DFT results

We ran DFT (LDA) on polar orthorhombic (Pca21) Hf0.5Zr0.5O2 with Y on 12.5% of the cation sites and compensating vacancies on 3.12% of the O sites (stress-free, one quasi-random Hf14Zr14Y4O62 cell, single domain, axis 1 the long one and 3 along the polarization as counted from fluorite) (remark: not checked against measurements) and found that its e31 piezoelectric coefficient is 0.64 C/m2, its e32 piezoelectric coefficient is -1.03 C/m2, its e15 piezoelectric coefficient is 0.32 C/m2 and its e24 piezoelectric coefficient is 0.94 C/m2.
We ran DFT (PBEsol) on wurtzite Zn₀.₆₇Mg₀.₃₃O with scandium substituted on 4.17% of cation sites and a compensating cation-vacancy concentration of 2.08% of cation sites (zero pressure, one Zn₂₉Mg₁₆Sc₂O₄₈ SQS, single-domain state) (remark: not checked against measurements) and found that its e31 piezoelectric coefficient is -0.52 C/m2, its e15 piezoelectric coefficient is -0.40 C/m2 and its e31,eff of a substrate-clamped thin film is -1.74 C/m2.